Computed values

According to HSEsol, the (10-10) face of Ni2AuIn in P6mm, #183 (film thickness 14.6 Å) (remark: doubtful: it includes the strain energy of another functional's geometry) has a surface energy of 1.3 J/m2.
According to MS-PBEl, the (100) surface of LaNi2BiSb in P4/nmm (9.1 Å film) (remark: doubtful: it includes the strain energy of another functional's geometry) has a surface energy of 0.8 J/m2.
At the r²SCAN+SOC level, the (10-10) surface of Zr3Ti3Ge2Si in P-62m (12.1 Å film) (remark: doubtful: it includes the strain energy of another functional's geometry) shows a surface energy of 2.3 J/m2.
At the r²SCAN level, the (100) surface of ZrCuGeAs in P4/nmm (3.7 Å film) shows a surface energy of 1.4 J/m2.
According to LDA, the (0 1 0) face of PbSnSTe in Cm, #8 (film thickness 8.6 Å) (remark: doubtful: it includes the strain energy of another functional's geometry) has a surface energy of 0.5 J/m2.
At the HSE06 level, the (1 1 0) face of ordered IrIn0.5Ga0.5 in P4/mmm, #123 (film thickness 10.5 Å) (remark: doubtful: it includes the strain energy of another functional's geometry) shows a surface energy of 1.8 J/m2.
According to HSE06, the (0 1 0) face of Sc3As2Se in Immm, #71 (film thickness 10.8 Å) (remark: doubtful: it includes the strain energy of another functional's geometry) has a surface energy of 0.6 J/m2.
At the SCAN level, the (110) surface of Pb3SnSe4 in P4/mmm (15.1 Å film) (remark: doubtful: it includes the strain energy of another functional's geometry) shows a surface energy of 0.2 J/m2.
According to HSE06, the (1 1 0) face of Pt3Ni5 in P4/mmm, #123 (film thickness 7.5 Å) (remark: doubtful: it includes the strain energy of another functional's geometry) has a surface energy of 1.6 J/m2.
According to PBEsol, the (11-20) face of RuNi2Cu in P-6m2, #187 (film thickness 3.8 Å) has a surface energy of 2.7 J/m2.
According to PBEsol, the (001) surface of BaAs2P in C2/m (9.0 Å film) has a surface energy of 0.5 J/m2.
According to PBEsol, the (1 0 0) face of Nb2S in P4/nmm, #129 (film thickness 8.3 Å) has a surface energy of 2.1 J/m2.
According to SevenNet-l3i5 (machine-learned potential), the (11-20) surface of Nb4AlGeC2 in P-6m2 (6.3 Å film) has a surface energy of 2.1 J/m2.
According to r²SCAN+SOC, the (1 0 0) face of LaRu2Ge2 in I4/mmm, #139 (film thickness 4.3 Å) has a surface energy of 1.8 J/m2.
At the HSE06 level, the (11-20) surface of BaHfAs2 in P63/mmc (10.0 Å film) (remark: doubtful: it includes the strain energy of another functional's geometry) shows a surface energy of 0.8 J/m2.
According to r²SCAN, the (001) surface of Ti6CN3 in P21/m (8.3 Å film) has a surface energy of 2.7 J/m2.
At the LDA level, the (1 1 0) face of Y4ScAg5 in P4/mmm, #123 (film thickness 9.9 Å) (remark: doubtful: it includes the strain energy of another functional's geometry) shows a surface energy of 1.2 J/m2.
According to PET-OMat-S (machine-learned potential), the (110) surface of MgIrCoAl in F-43m (8.4 Å film) has a surface energy of 1.7 J/m2.
According to r²SCAN+D4+SOC, the (0 1 0) face of BaLaAgS3 in P2_1/m, #11 (film thickness 8.5 Å) (remark: doubtful: it includes the strain energy of another functional's geometry) has a surface energy of 0.9 J/m2.
At the MACE-MPA-0 (machine-learned potential) level, the (11-20) surface of Ga3AlP3Sb in R3m (9.9 Å film) shows a surface energy of 0.6 J/m2.
At the r²SCAN level, the (10-10) face of CaSn2Te3 in P-3m1, #164 (film thickness 15.4 Å) shows a surface energy of 0.4 J/m2.
At the HSE06 level, the (1 1 0) face of Ag2CdSiSe2Te2 in Fmm2, #42 (film thickness 12.1 Å) (remark: doubtful: the cells may differ in a second way, such as a distortion that only some of them made, so their differences needn't come from the stated change) shows a surface energy of 0.4 J/m2.
According to LDA, the (11-20) face of Ni2Ga2Al in P-3m1, #164 (film thickness 4.0 Å) (remark: doubtful: it includes the strain energy of another functional's geometry) has a surface energy of 1.7 J/m2.
At the r²SCAN+SOC level, the (1 1 0) face of Nb5Se4 in I4/m, #87 (film thickness 7.0 Å) (remark: doubtful: it includes the strain energy of another functional's geometry) shows a surface energy of 0.7 J/m2.